Calculated properties

Task: estimate the HSE06 ΔSCF on r2SCAN+rVV10 geometries result for a C atom (in C4H12N2Si; bonded to 3 H and N; one of 4 alike) of the adsorbed product of the step O-SiH(NMe2)2* + H → O-Si(NMe2)2* + H2 (earlier: SiH(NMe2)3 binds at O-H and loses NMe2 as HNMe2) on hydroxylated α-cristobalite SiO2(101) (single silanols, 4.9 OH/nm²) (coverage 0.61 per nm²) (remark: not checked against measurements; the product may have lower forms).
Answer: core-level C 1s binding-energy shift (relative to C bonded to 3 H and N in gaseous SiH(NMe2)3) 0.00 eV